Computed values

We ran HSE06+D3(BJ) on Pt2Sn2S6TeSe (space group Cm) (remark: doubtful) and found that its conduction-band effective mass is 0.60 m0. We ran GFN1-xTB (tight binding) on copper zinc chloride (Cu2ZnCl4) (space group I-42m) and found that its conduction-band effective mass is 0.71 m0. When GaCuSTe (space group I2_12_12_1) is calculated with PBEsol (remark: doubtful: the gap is so narrow that the bands may be inverted), the conduction-band effective mass is 0.06 m0. We ran r2SCAN on barium strontium germanide (BaSrGe) (space group F-43m) and found that its conduction-band effective mass is 1.10 m0. We ran TASK on Al4As3Sb (space group Pmm2) (remark: doubtful) and found that its conduction-band effective mass is 0.28 m0. When InAl3SbAs3 (space group Pm) is calculated with r2SCAN, the conduction-band effective mass is 0.12 m0. When TiRuO3 (space group R-3) is calculated with HSE06, the conduction-band effective mass is 1.19 m0. We ran PBEsol on Ag3AsS4 (space group I-42m) (remark: doubtful: the gap is so narrow that the bands may be inverted) and found that its conduction-band effective mass is 0.06 m0. When indium aluminum selenide (InAl3Se4) (space group P6_3mc) is calculated with HSE06+D3(BJ), the conduction-band effective mass is 0.45 m0. We ran r2SCAN on BiLi2RbBr5Cl (space group P1) and found that its conduction-band effective mass is 0.93 m0. When InB4N5 (space group I-4m2) is calculated with HSE06 (remark: doubtful), the conduction-band effective mass is 4.89 m0. We ran r2SCAN on Ge5SSe3Te (space group R3m) and found that its conduction-band effective mass is 0.25 m0. When lead cadmium tin sulfide (Pb2CdSnS4) (space group R3m) is calculated with OFR2 (remark: doubtful), the conduction-band effective mass is 0.19 m0. When cerium tin oxide (CeSnO4) (space group P4/mmm) (1/1 SL) is calculated with LDA, the conduction-band effective mass is 0.28 m0. We ran HSE06 on Ca4PBr5 (space group C2/m) and found that its conduction-band effective mass is 0.54 m0. When Al4GeSb2Te (space group I-42m) is calculated with LDA (remark: doubtful), the conduction-band effective mass is 0.22 m0. We ran PBEsol on calcium titanium platinum oxide (Ca2TiPtO6) (space group I4/m) (remark: doubtful) and found that its conduction-band effective mass is 0.43 m0. When SnPtS3Se (space group Cm) is calculated with MS-PBEl, the conduction-band effective mass is 0.50 m0. We ran TASK on RbKAu2C4 (space group P-4m2) and found that its conduction-band effective mass is 0.32 m0. We ran PBEsol on BiBa4Te2I (space group I4/mmm) (remark: doubtful) and found that its conduction-band effective mass is 0.30 m0. When Cs2SeF2Br3Cl (space group Fmm2) is calculated with PBEsol, the conduction-band effective mass is 0.65 m0. We ran PBEsol on LiICl2 (space group P63/mmc) and found that its conduction-band effective mass is 0.51 m0. We ran AM05 on SrRb2Se2O8 (space group R-3m) and found that its conduction-band effective mass is 0.51 m0. We ran r2SCAN on Sn3TiS7Se (space group R3m) and found that its conduction-band effective mass is 0.58 m0.